Calculated properties

Ti(CH3)Cl3 adsorbed on Al-terminated γ-TiAl(110) precovered with 17.5 Al per nm², 1.37 nm² cell by optB88-vdW//rev-vdW-DF2 (remark: the same calculation in rev-vdW-DF2 missed its lab check on clean surfaces; it binds differently on the clean surface) → change in E_ads with respect to the pristine surface (positive = less strongly bound) 1.82 eV
adsorbed H₂O on Ir(111) bearing 1.9 preadsorbed 1,1,1,5,5,5-hexafluoroacetylacetonate (hfac) groups per nm², 1.61 nm² cell, hfac: hexafluoroacetylacetonate by rev-vdW-DF2 (remark: this method missed its lab check on clean surfaces; the layer rearranges into a higher form than its reference, and a lower one may exist; the clean surface's cell may differ in width) → change in E_ads with respect to the pristine surface (positive = less strongly bound) -0.33 eV
Al(CH₃)₃ on CH₃-precovered Ru(10-15) (7.4 CH₃/nm²), supercell area of 1.35 nm² by RPBE//rev-vdW-DF2 (remark: the same calculation in rev-vdW-DF2 missed its lab check on clean surfaces; a bond is so stretched that an adsorbate may be little more than its pieces; the layer rearranges into a higher form than its reference, and a lower one may exist; an adsorbed state may be short-lived; it may split as it lands) → change in E_ads with respect to the pristine surface (positive = less strongly bound) 2.82 eV
SiH₄ on the CH₃-modified NbSi₂(10-12) slab (silicon termination, initial CH₃ surface density 7.8 per nm²), supercell area of 1.53 nm² by r²SCAN+rVV10//rev-vdW-DF2 (remark: the same calculation in rev-vdW-DF2 missed its lab check on clean surfaces; the surface itself rearranges; the layer rearranges into a higher form than its reference, and a lower one may exist; an adsorbed state may be short-lived; may include a further rebuilding of the surface) → change in E_ads with respect to the pristine surface (positive = less strongly bound) 0.63 eV
atomic H adsorbed on Rh(211) precovered with 2.2 hfac per nm², 1.78 nm² cell, hfac: hexafluoroacetylacetonate by rev-vdW-DF2 (remark: this method missed its lab check on clean surfaces; the layer rearranges into a lower form than its reference; the search may have missed a lower arrangement of the layer; the clean surface's cell may differ in width) → change in E_ads with respect to the pristine surface (positive = less strongly bound) 0.11 eV
SiH₃ adsorbed on silicon-terminated IrSi(011) (lattice axes b < a < c) with a precoverage of 8.9 Cl per nm², supercell area of 1.57 nm² by rev-vdW-DF2 (remark: this method missed its lab check on clean surfaces; an adsorbed state may be short-lived) → change in E_ads with respect to the pristine surface (positive = less strongly bound) 0.22 eV
Cu(Me-amd) adsorbed on Al-terminated θ-CuAl2(001) precovered with 2.2 Me-amd per nm², 1.83 nm² cell, Me-amd: N,N'-dimethylacetamidinate by optB88-vdW//rev-vdW-DF2 (remark: the same calculation in rev-vdW-DF2 missed its lab check on clean surfaces; the surface itself rearranges; it may split as it lands; an adsorbed state may be short-lived; the layer has a lower arrangement that the search missed; the clean surface's cell may differ in width) → change in E_ads with respect to the pristine surface (positive = less strongly bound) 0.09 eV
SiH3SiH2SiH2 adsorbed on Co/Si-terminated CoSi(100) precovered with 13.7 Si per nm², 1.17 nm² cell by RPBE//rev-vdW-DF2 (remark: the same calculation in rev-vdW-DF2 missed its lab check on clean surfaces; an adsorbate has partly split; an adsorbed state may be short-lived; the clean surface was searched harder than the layer) → change in E_ads with respect to the pristine surface (positive = less strongly bound) 1.77 eV
Al(CH3CH(CH2)CH3)3 adsorbed on Al/Ni-terminated NiAl(110) precovered with 2.4 Me-amd per nm², 1.64 nm² cell, Me-amd: N,N'-dimethylacetamidinate by optB88-vdW//rev-vdW-DF2 (remark: the same calculation in rev-vdW-DF2 missed its lab check on clean surfaces; it may split as it lands; an adsorbed state may be short-lived; it binds differently on the clean surface) → change in E_ads with respect to the pristine surface (positive = less strongly bound) 0.25 eV
CH₃ adsorbed on silicon-terminated CoSi₂(111) with a precoverage of 3.4 ethylcyclopentadienyl per nm², supercell area of 1.49 nm² by RPBE//rev-vdW-DF2 (remark: the same calculation in rev-vdW-DF2 missed its lab check on clean surfaces; the layer has a lower arrangement that the search missed; the clean surface's cell may differ in width) → change in E_ads with respect to the pristine surface (positive = less strongly bound) 0.24 eV
MoCl4 adsorbed on Si-terminated Mo3Si(110) precovered with 14.8 H per nm², 1.35 nm² cell by RPBE//rev-vdW-DF2 (remark: the same calculation in rev-vdW-DF2 missed its lab check on clean surfaces; an adsorbed state may be short-lived; it may split as it lands) → change in E_ads with respect to the pristine surface (positive = less strongly bound) 0.42 eV
SiH₃CH₃ adsorbed on silicon-terminated PtSi(011) (lattice axes b < a < c) with a precoverage of 5.1 F per nm², supercell area of 1.58 nm² by optB88-vdW//rev-vdW-DF2 (remark: the same calculation in rev-vdW-DF2 missed its lab check on clean surfaces; it may split as it lands; it binds differently on the clean surface) → change in E_ads with respect to the pristine surface (positive = less strongly bound) -0.09 eV
Ni(dmap)2 adsorbed on Ni/Si-terminated NiSi(111) precovered with 1.3 dmap per nm², 1.54 nm² cell, dmap: 1-dimethylamino-2-propoxide by r²SCAN+rVV10//rev-vdW-DF2 (remark: the same calculation in rev-vdW-DF2 missed its lab check on clean surfaces; an adsorbed state may be short-lived) → change in E_ads with respect to the pristine surface (positive = less strongly bound) 0.57 eV
HCHO adsorbed on Mo(110) precovered with 2.3 acac per nm², 1.75 nm² cell, acac: acetylacetonate by rev-vdW-DF2 (remark: this method missed its lab check on clean surfaces; the layer has a lower arrangement that the search missed; the clean surface's cell may differ in width) → change in E_ads with respect to the pristine surface (positive = less strongly bound) 0.37 eV
adsorbed SiH₄ on the mixed Ru/Si-terminated (110) surface of CsCl-type RuSi with a precoverage of 7.2 Cl atoms per nm², supercell area of 0.97 nm² by optB88-vdW//rev-vdW-DF2 (remark: the same calculation in rev-vdW-DF2 missed its lab check on clean surfaces; the surface itself rearranges; the layer rearranges into a higher form than its reference, and a lower one may exist; an adsorbed state may be short-lived; it may split as it lands) → change in E_ads with respect to the pristine surface (positive = less strongly bound) 0.39 eV
MoBr4 adsorbed on Si-terminated tetragonal MoSi2(112) precovered with 4.0 N(CH3)2 per nm², 1.24 nm² cell by rev-vdW-DF2 (remark: this method missed its lab check on clean surfaces; an adsorbed state may be short-lived; it may split as it lands; it binds differently on the clean surface) → change in E_ads with respect to the pristine surface (positive = less strongly bound) 2.46 eV